DFT results

Compound & Symmetry & Functional & Remark & Result \\
\hline
SrGeV$_{2}$O$_{8}$ & C2/m & PBEsol+U & - & direction-averaged hole mass m$_{h}$ (harmonic mean) 1.886 m0 \\
Li$_{3}$AuCl$_{4}$ & R3m & DFT-r2SCAN & without LO-TO splitting & top zone-centre optical mode 430 cm-1 \\